Simulation summary

According to optB88-vdW, Na₃VB₆O₁₃ in P2₁2₁2₁ has a formation energy of -2.57 eV/atom.
According to HSE06, corrected for spin-orbit coupling, Th₂S₃ in Pnma has a formation energy of -2.16 eV/atom. As measured, Th2S3 (Pnma) has a formation enthalpy of -1083.7 kJ/mol (298 K).
At the HSE06 level, GaBr3 in P21/c shows a formation energy of -0.96 eV/atom. Experiment gives GaBr3 (phase not stated) a formation enthalpy of -386.6 kJ/mol, or -1.002 eV/atom (298 K).
According to PBE+D3, zinc-blende BeS in F-43m has a formation energy of -1.09 eV/atom. Experimentally, BeS (F-43m) has a formation enthalpy of -233.9 kJ/mol, or -1.212 eV/atom (298 K).
At the AM05 level, Na₂Te in Fm3̄m shows a formation energy of -0.89 eV/atom. Experimentally, it has a formation enthalpy of -84 kcal/mol (298 K).
At the revPBE level, 1T-PtS₂ (remark: it relaxed far from the starting structure) shows a formation energy of -0.33 eV/atom. Measurements on PtS2 (P-3m1) find a formation enthalpy of -26.64 kcal/mol (298 K).
According to AM05, pseudo-hollandite TlCr₅Se₈ has a formation energy of -0.45 eV/atom.
According to MACE-MPA-0 (a learned potential that was trained on PBE), at its own relaxed structure and not DFT's, frankdicksonite (BaF₂) has a formation energy of -3.85 eV/atom. In experiments on it, the formation enthalpy is -1207.1 kJ/mol (298 K).